Computed values

r²SCAN predicts that Ag1 Cu5 Ru2 (P3m1, No. 156) (-1.5% uniaxial strain along [0001]) has a volume per atom of 13 Å³ per atom.

PET-MAD-S 1.6 (machine-learned potential) predicts that Te1 Ti3 (Pm-3n, No. 223) (+1% uniaxial strain along [001]) has a strain energy of 1.010 meV per atom and a tension-positive uniaxial stress of 1.851 GPa.

sX-LDA predicts that Al2NP (Pmn21) has a calculated smallest direct gap of 0.532 eV.

PBEsol+DMFT gives F6 Ni1 Rh1 (R-3, No. 148) a maximum dynamically screened moment of a d shell in the paramagnetic state of 1.891 μB and a largest instantaneous d-electron local moment of 1.920 μB.

GGA-PBEsol gives Ti2MoCN2 (I4mm) (at 8 GPa) a calculated bandgap energy of 0.0 eV.

PET-MAD-S 1.6 (machine-learned potential) predicts that Cu1 K4 Rb1 Sb2 (R-3m, No. 166) has a lowest zone-centre optic mode frequency (negative when imaginary) of 39.40 cm⁻¹.

rev-vdW-DF2 gives HfO3 (Cmcm) a calculated smallest direct gap of 3.086 eV.

HSE predicts that Bi1 La1 Rb2 S4 (P2/m, No. 10) has a calculated smallest direct gap of 2.901 eV.

SevenNet-l3i5 (machine-learned potential) predicts that Ag3SH2 (Immm) (remark: doubtful: it relaxed to a cell whose proportions differ from the given one's by over 8%) has a ΔH_f of 0.3 eV/atom.

r²SCAN predicts that N2 Na2 Ti1 (P-3m1, No. 164) has a crystallographic density D_x of 2.702 g cm⁻³, a mean nearest-neighbor separation of 2.190 Å, a lattice constant a of 3.118 Å, a lattice parameter c of 8.893 Å and an average distance from the Na site to its 3 nearest neighbors of 2.334 Å.

HSE predicts that Ba2 Hf1 S4 (Pbam, No. 55) has a calculated bandgap energy of 2.4 eV.

vdW-DF-C09 gives Al1 F6 In1 Pb1 (P312, No. 149) a calculated smallest direct gap of 3.173 eV.

MACE-MPA-0 (machine-learned potential) predicts that GeSi5 (C222) has a ΔH_f of 0.0 eV/atom.

MACE-MPA-0+D3(BJ) (machine-learned potential) gives SrBi2HfO6 (R3) a ΔH_f of -2.5 eV/atom.

r²SCAN+rVV10 predicts that S1 Se2 Te3 Zn6 (Pm, No. 6) (+1.5% biaxial strain in the (001) plane) has a calculated bandgap energy of 1.4 eV.

GGA-PBEsol predicts that beta-MoB (Cmcm) has a density of electronic states g(E) within roughly 0.2 eV on either side of the Fermi level of 0.452 states/eV per atom and a Fermi velocity averaged over the Fermi surface of 5.751 10⁵ m/s.